Computed values

Calculations on trivalent Si center back-bonded to two Si atoms and one O atom near the Si(001)/HfO2 interface (0.4 Å into the Si from interface 1, the upper (001) face of Si against HfO2, total charge 0, reaction: Si• + HCl → Si-Cl + H) with r2SCAN+rVV10 (remark: one path at one site in one model; the released atom ends up bonded, not free; the path dips below its end; the products have a lower arrangement; not checked against measurements) yield a final-state energy, EFS, with the bare neutral dangling bond and HCl in the gas phase as the energy zero of -0.21 eV. With r2SCAN+rVV10, we obtain for trivalent Si center back-bonded to two Si atoms and one O atom near the Si(001)/HfSiO4 interface (0.7 Å into the Si from interface 1, the upper (001) face of Si against HfSiO4, total charge 0, reaction: among the atoms of Si• + HCl, a step that breaks O-Hf and O-H and forms Si-H and Si-Cl) (remark: one path at one site in one model; not checked against measurements) a final-state energy, EFS, with the bare neutral dangling bond and HCl in the gas phase as the energy zero of -0.53 eV.